Calculated properties

Formula, Space group, Case, Functional, Work function φ [eV]
Nb3Ta8(110), C2/m, film thickness 13.3 Å, HSE06 hybrid DFT, 4.12
CrIr5V4(101), P4/mmm, film thickness 10.7 Å, r²SCAN+rVV10, 4.51
Al3IrMg2(10-10), P63/mmc, film thickness 4.5 Å, r2SCAN meta-GGA, 3.87
OSiZr3(100), Cmcm, film thickness 3.5 Å, r2SCAN meta-GGA, 3.33
Sb2TeY3(10-10), P-3m1, film thickness 11.2 Å, HSE06 hybrid DFT, 3.98
AuGaZr(110), F-43m, film thickness 8.8 Å, r²SCAN+SOC, 3.95
La3ZnIn2, P-3m1, "(10-10) surface, 9.4 Å film", r²SCAN+D3(BJ)+SOC, 3.13
La4Se5Sr(100), I4/mmm, film thickness 8.5 Å, DFT (PBEsol), 2.45
CsMo2O8V, -, "slab cut parallel to the (10-10) plane, ca. 15 Å thick, outermost molybdenum exchanged for chromium", DFT (PBEsol), 4.97
Pd2Pt8Rh(100), C2/m, film thickness 6.8 Å, HSE06 hybrid DFT, 5.05
CrS6Sb2, C2/m, "nanosheet, thickness of 2 layers", HSE06 hybrid DFT, 5.56
Pb4SeSnTe4(11-20), R-3m, film thickness 6.7 Å, DFT-LDA, 4.45